Simulation summary

Formula; Symmetry; System; Theory; Remark; Lowest optical phonon at the zone centre (negative if imaginary) [cm⁻¹]
F4La2S2Sr; I4/mmm, No. 139; -; SevenNet-0+D3(BJ) (machine-learned potential); -; 66.12
AgSbS16F6; C2/c; at 0.5 GPa; HSE06+D3(BJ); -; 27.65
Ni7W; P-6m2, No. 187; -; PET-OMat-S (machine-learned potential); -; 110.4
CaPdSi3; Cmmm; -; PBEsol; -; -125.4
Ba2CoNPt; P4/mmm, No. 123; -; HSE06; "not the ground state; doubtful"; 49.50
Sc2Bi2Sb2Te9; Cm; -; PET-MAD-S 1.6+D3(BJ) (machine-learned potential); -; 37.30
Al2O6Te; P-31m, No. 162; -; PET-OMat-S+D3(BJ) (machine-learned potential); -; 259.8
CTi2Zr; Cmmm, No. 65; -; PET-OMat-S (machine-learned potential); -; 149.9
Al3As2B3Sb4; P3m1, No. 156; -; HSE06; -; 36.95
CoIn4; Ibam, No. 72; -; PBEsol; -; 47.19
Ni4Pd3; Immm, No. 71; -; MACE-MPA-0 (machine-learned potential); -; 71.93
CuGeS3Y; P21/m, No. 11; -; PET-MAD-S 1.6 (machine-learned potential); -; 63.13
zirconium germanate; P21/c, No. 14; -; rigid-ion Morse (force field); -; 166.1
Ta4Ge3P; R-3m; -; PBEsol; -; 69.60
TlTaO4; P2/c; -; SevenNet-l3i5+D3(BJ) (machine-learned potential); -; 78.35
Ni3Rh; Pmmn, No. 59; -; PBEsol; -; 127.6
Ir2V3Zr3; Pmm2, No. 25; -; PET-MAD-S 1.6 (machine-learned potential); -; 81.30
LiNbRuSi; F-43m, No. 216; -; PBEsol; -; 237.5
Be3HgS4; P-43m, No. 215; -; PET-OMat-S (machine-learned potential); -; 82.18
Mn7Ni; Pmmm; -; MACE-MPA-0 (machine-learned potential); -; 46.98
Hf4Ir3Mo; I4/mmm, No. 139; -; PBEsol; -; 85.24
Rb2K2HgP2; R-3m; -; r2SCAN; -; 46.09
CuIrO4; I41md, No. 109; -; PBEsol; -; 123.5
C10F8; P21/c, No. 14; -; r²SCAN+D3(BJ); -; 24.26
CuNi2Se6; C2/m, No. 12; -; r2SCAN; doubtful: it relaxed to a cell whose proportions differ from the given one's by over 8%; 50.10
Ca3Mo2O7; I4/mmm, No. 139; -; CHGNet 0.3.0 (machine-learned potential); -; -166.3
Co3Mo2Si4; Imm2, No. 44; -; MACE-MPA-0 (machine-learned potential); -; 126.8
Ag5Pt2; I4/mmm, No. 139; -; MACE-MPA-0 (machine-learned potential); -; 39.94
In3S4; Cmmm, No. 65; -; LDA; -; 44.93
AlCuScZn; F-43m, No. 216; -; HSE06; -; 129.8
Co2Ni4Pt; Imm2, No. 44; -; EAM (force field); -; 61.11
CdO5Zn4; Immm, No. 71; -; MACE-MPA-0 (machine-learned potential); -; -131.6